First-principles data

SiBr3I on the Si-terminated C49-TiSi2(021) surface (a < c < b) by optB88-vdW//rev-vdW-DF2 (remark: the same calculation in rev-vdW-DF2 missed its lab check on binding energies) => harmonic ΔG_ads at 200 °C, 10 Pa 0.60 eV, harmonic ΔG_ads at 300 °C, 10 Pa 0.86 eV, harmonic ΔG_ads at 400 °C, 10 Pa 1.11 eV